Task: estimate the PBE0-D3(BJ)//ωB97X-D3(BJ) result for the gas-phase ion-pair formation e⁻ + SeMe(NHtBu) → Se(NHtBu)⁺ + CH3⁻ + e⁻ (remark: not checked against measurements).
Answer: reaction threshold energy from thermochemistry at 0 K 10.07 eV

Task: estimate the B2GP-PLYP-D3(BJ)//ωB97X-D3(BJ) result for the gas-phase dissociative electron attachment e⁻ + MnCp(CO)(OH2) → Mn(CO)(OH2) + Cp⁻ (remark: not checked against measurements; a ground state's spin is unsure; spin-contaminated).
Answer: reaction threshold energy from thermochemistry at 0 K 1.72 eV

Q: What does CCSD(T)//ωB97X-D3(BJ) give for the gas-phase dissociative ionization e⁻ + AlF3(PMe3) → AlF3⁺ + PMe3 + 2 e⁻ (remark: not checked against measurements)?
A: The reaction threshold energy from thermochemistry at 0 K is 16.04 eV.

Q: What does CCSD(T)//ωB97X-D3(BJ) give for the gas-phase dissociative ionization e⁻ + Si(OH)(OEt)2 → Si(OH)(OEt) + OEt⁺ (rearranged) + 2 e⁻ (remark: not checked against measurements)?
A: The reaction threshold energy from thermochemistry at 0 K is 9.15 eV.

Q: What does PBE0-D3(BJ)//ωB97X-D3(BJ) give for the gas-phase dissociative ionization e⁻ + AsMe2(NiPr2) → AsMe(NiPr2) + CH3⁺ + 2 e⁻ (remark: not checked against measurements)?
A: The reaction threshold energy from thermochemistry at 0 K is 12.54 eV.

Q: What does CCSD(T)//ωB97X-D3(BJ) give for the gas-phase dissociative electron attachment e⁻ + SnEt2Cl2 → SnEtCl2 + C2H5⁻ (remark: not checked against measurements)?
A: The reaction threshold energy from thermochemistry at 0 K is 3.01 eV.

Task: estimate the B2GP-PLYP-D3(BJ)//ωB97X-D3(BJ) result for the gas-phase dissociative ionization e⁻ + SiEt(NMe2)3 → SiEt(NMe2)2 + NMe2⁺ (rearranged) + 2 e⁻ (remark: not checked against measurements).
Answer: reaction threshold energy from thermochemistry at 0 K 9.87 eV

Q: What does B2GP-PLYP-D3(BJ)//ωB97X-D3(BJ) give for the gas-phase DEA channel Cr(C6H6)(CO)2 + e⁻ → Cr(C6H6)(CO)⁻ + CO (remark: not checked against measurements; a ground state's spin is unsure; spin-contaminated)?
A: The reaction threshold energy from thermochemistry at 0 K is 1.51 eV.

Task: estimate the CCSD(T)//ωB97X-D3(BJ) result for the gas-phase dissociative ionization e⁻ + TaCl3(OMe) → TaCl3⁺ + OCH3 + 2 e⁻ (remark: not checked against measurements).
Answer: reaction threshold energy from thermochemistry at 0 K 12.11 eV

Q: What does CCSD(T)//ωB97X-D3(BJ) give for the gas-phase dissociative electron attachment e⁻ + CF3CHFCF3 → i-C3F7 + H⁻ (parent molecule: 1,1,1,2,3,3,3-heptafluoropropane) (remark: not checked against measurements)?
A: The reaction threshold energy from thermochemistry at 0 K is 3.67 eV.

Q: What does PBE0-D3(BJ)//ωB97X-D3(BJ) give for the gas-phase dissociative ionization e⁻ + YCp2Br → YCp2⁺ + Br + 2 e⁻ (remark: not checked against measurements)?
A: The reaction threshold energy from thermochemistry at 0 K is 9.59 eV.

Task: estimate the B2GP-PLYP-D3(BJ)//ωB97X-D3(BJ) result for the gas-phase ion-pair formation e⁻ + AsH(OiPr)2 → As(OiPr)2⁺ + H⁻ + e⁻ (remark: not checked against measurements).
Answer: reaction threshold energy from thermochemistry at 0 K 8.81 eV

Q: What does r2SCAN-D4//ωB97X-D3(BJ) give for the gas-phase ion-pair formation e⁻ + ScCl2(OSiMe3) → ScCl2⁺ + OSiMe3⁻ + e⁻ (remark: not checked against measurements)?
A: The reaction threshold energy from thermochemistry at 0 K is 9.92 eV.

Task: estimate the B2GP-PLYP-D3(BJ)//ωB97X-D3(BJ) result for the gas-phase dissociative ionization e⁻ + Co(CO)(NO)(NMe3) → Co(CO)(NMe3)⁺ + NO + 2 e⁻ (remark: not checked against measurements; the double hybrid and the other functionals disagree).
Answer: reaction threshold energy from thermochemistry at 0 K 6.50 eV

Q: What does PBE0-D3(BJ)//ωB97X-D3(BJ) give for the gas-phase DI process e⁻ + Cr(CO)4(PH3) → 2e⁻ + Cr(CO)4⁺ + PH3 (remark: not checked against measurements; a ground state's spin is unsure)?
A: The reaction threshold energy from thermochemistry at 0 K is 8.35 eV.

Task: estimate the B2GP-PLYP-D3(BJ)//ωB97X-D3(BJ) result for the gas-phase dissociative ionization e⁻ + ZrF2(NMe2) → ZrF2 + NMe2⁺ (rearranged) + 2 e⁻ (remark: not checked against measurements; a ground state's spin is unsure).
Answer: reaction threshold energy from thermochemistry at 0 K 9.98 eV